Simulation summary

According to DFT (PBEsol), TiZrSi2 in C2/m (remark: without LO-TO splitting) has a maximum zone-center phonon frequency (no LO-TO splitting) of 373 cm^-1.

According to vdW-DF, monoclinic GaAlNAs in Cc has an atomic volume of 17 Å3/atom.

At the DFT-LDA level, ZrTiPd2Cu2In2 in P-4m2 shows a formation energy per atom of -0.5 eV atom⁻¹.

According to HISS, tetragonal TaVSn2 in I4mm (external pressure of 3 GPa) has an atomic volume of 20 Å3/atom.

According to r2SCAN meta-GGA, monoclinic Ag2Al2Se3Te in C2 (ε_biax = -1% in the (001) plane) has a softest optical mode frequency at q = 0 (negative if unstable) of 24.75 cm^-1, a direction-averaged optical dielectric constant of 6.509 and a zero-frequency electronic refractive index (directional average) of 2.551.

At the DFT (PBEsol) level, Nb3RuCN2 in Imm2 shows an electronic DOS in a window of about ±0.2 eV centered on the Fermi energy of 0.519 states/eV per atom.

At the WC level, orthorhombic MnAlF5 in Immm shows a net magnetization of 0.7 μ_B/atom.

At the HSE06+BSE level, rhombohedral SrMgNH in R3m shows an E_B of the lowest-lying direct exciton of 0.336 eV and a refractive index at 589 nm including excitonic effects of 2.740.